According to hybrid DFT (HSE06), Ga2AlLi3O6 (C2/m, No. 12) has a calculated largest energy gap near the Fermi level of 6.438 eV and a calculated E_gap (HOMO-LUMO) of 6.438 eV. According to DFT (r2SCAN), the point defect Bi_Si (next to 2 C) in SnSi4C2Ge3 (Cm, No. 8) (substitution level 1/12) has a DOS within ~0.4 eV of EF of 0.151 states/eV per atom. At the PET-OMat-S (machine-learned potential) level, CdRbSbBr6 (P312, No. 149) shows a bulk elastic modulus of 11 GPa. At the r²SCAN+D3(BJ) level, Mo2W3S7Se3 (Cm, No. 8) shows an avg. interlayer spacing of 6.307 Å. According to mBEEF, the (100) surface of monoclinic HfO2 (t_film = 10.0 Å) has a VBM depth below vacuum of 7.74 eV. At the SOGGA level, the neutral point defect V_S in ZrPS (C2/m, No. 12) (cell size N_atoms = 30) shows a DOS within ~0.4 eV of EF of 0.228 states/eV per atom. According to BEEF-vdW, a neutral Ge vacancy (site 4 of 6) in SnGe11 (P-4m2) (24-atom cell, Ge-rich) (remark: doubtful: it includes the strain energy of another functional's geometry) has an E_form of 1.97 eV. According to DFT-PBEsol, the (10-10) surface of InNi2Y (P63/mmc, No. 194) (t_film = 11.3 Å) has an E_surf of 1.74 J/m². According to TM, a neutral vanadium-on-tellurium antisite in VCu3S2Te2 (Cmm2, No. 35) (32-site supercell, all Δμ = 0 relative to the elemental phases) (remark: doubtful: it includes the strain energy of another functional's geometry) has an E_form of 4.81 eV. At the DFT-PBEsol level, the point defect Pb_Si in V2LaSi2C (P4/mmm, No. 123) (substitution level 1/8) shows a substitutional energy of 1.96 eV. At the r²SCAN+D3(BJ)-ATM level, the (001) surface of RhTi2 (Cmcm, No. 63) (t_film = 4.3 Å) shows a DOS within ~0.2 eV of EF of 1.369 states/eV per atom. At the DFT-PBEsol level, the point defect Sb_S (site 2 of 2) in Sc2S3 (Fddd, No. 70) (substitution level 1/24) (remark: doubtful) shows a substitutional energy of 3.50 eV. At the v2-sregTM level, the (001) surface of AgYSi (Pnma, No. 62) (t_film = 11.9 Å) shows a calculated bandgap of 0.00 eV. At the DFT-PBEsol level, SnAgFrF6 (P312, No. 149) shows a calculated bandgap of 2.40 eV. At the HISS level, the (100) surface of BiMnS2Br (C2/m, No. 12) (t_film = 6.2 Å) (remark: not the ground state) shows a calculated bandgap of 1.60 eV. At the HSE06+D3 level, BSeS (P-1, No. 2) shows a unit-cell edge length a of 4.295 Å, a lattice parameter b of 5.931 Å, a cell parameter along the c axis of 6.427 Å, a volumetric mass density of 2.720 g/cm3, a mean NN distance of 1.847 Å and a mean Se NN distance of 1.913 Å.